γ′-Ni3Al in Pm-3m, -1% biaxial strain in the (001) plane by PET-OMat-S (machine-learned potential) -> atomic volume 11.1 Å^3/atom
Sn2SeO5 in P-421c by DFT (LDA) (remark: doubtful: it includes the strain energy of another functional's geometry) -> ΔH_f -1.24 eV per atom